{"compound": "CaLa2B10O19", "space_group": "C2, #5", "method": "r²SCAN", "net spin moment [μ_B/atom]": 0.00}
{"compound": "TiRuTe", "space_group": "F-43m, #216", "method": "r²SCAN", "net spin moment [μ_B/atom]": 0.00}
{"compound": "SrHg2BeS4", "space_group": "I-42m, #121", "method": "r²SCAN", "net spin moment [μ_B/atom]": 0.00}
{"compound": "KBa4B3P6", "space_group": "Im-3m", "method": "r²SCAN", "net spin moment [μ_B/atom]": 0.00}
{"compound": "MgRh6P4", "space_group": "P-6m2, #187", "method": "GGA-PBE", "net spin moment [μ_B/atom]": 0.00}
{"compound": "Ta2Nb", "space_group": "Cmme, #67", "method": "GGA-PBE", "net spin moment [μ_B/atom]": 0.00}
{"compound": "Ta5Se2", "space_group": "I4/mmm, #139", "method": "vdW-DF3-opt2", "net spin moment [μ_B/atom]": 0.00}
{"compound": "Zr2HIBr5", "space_group": "Cm, #8", "method": "optB86b-vdW", "net spin moment [μ_B/atom]": 0.11}
{"compound": "LiHBrCl", "space_group": "Pmn21, #31", "method": "r²SCAN", "net spin moment [μ_B/atom]": 0.00}
{"compound": "LiOH", "space_group": "I-42d, #122", "method": "r²SCAN", "net spin moment [μ_B/atom]": 0.00}
{"compound": "wolframite-type ScNbO4", "method": "r²SCAN", "net spin moment [μ_B/atom]": 0.00}
{"compound": "Mg5Pd", "space_group": "P4/mmm, #123", "method": "r²SCAN", "net spin moment [μ_B/atom]": 0.00}
{"compound": "NaPa3O8", "space_group": "R-3m", "method": "optB86b-vdW", "net spin moment [μ_B/atom]": 0.00}
{"compound": "SnSbTe", "space_group": "P-3m1, #164", "method": "r²SCAN+rVV10", "net spin moment [μ_B/atom]": 0.00}
{"compound": "BaPdP", "space_group": "P63/mmc", "method": "r²SCAN", "net spin moment [μ_B/atom]": 0.00}
{"compound": "CsLi2TlBr4", "space_group": "P-4m2, #115", "method": "r²SCAN", "net spin moment [μ_B/atom]": 0.00}
{"compound": "NaCl", "method": "r²SCAN", "net spin moment [μ_B/atom]": 0.00}
{"compound": "ZnBe4S5", "space_group": "Cmc21, #36", "method": "HSE", "net spin moment [μ_B/atom]": 0.00}
{"compound": "LiRuO2", "space_group": "Pnnm, #58", "method": "r²SCAN", "remark": "the magnetic order is undecided", "net spin moment [μ_B/atom]": 0.06}
{"compound": "Rb2SrHfO4", "space_group": "I-4, #82", "method": "r²SCAN", "net spin moment [μ_B/atom]": 0.00}
{"compound": "PtCdSn", "space_group": "F-43m, #216", "method": "r²SCAN+rVV10", "net spin moment [μ_B/atom]": 0.00}
{"compound": "Tl4GeO4", "space_group": "I-4, #82", "method": "r²SCAN", "net spin moment [μ_B/atom]": 0.00}
{"compound": "TlOH", "space_group": "P-3m1, #164", "method": "vdW-DF-cx", "net spin moment [μ_B/atom]": 0.00}
{"compound": "BeTeO4", "space_group": "C2221, #20", "method": "r²SCAN", "net spin moment [μ_B/atom]": 0.00}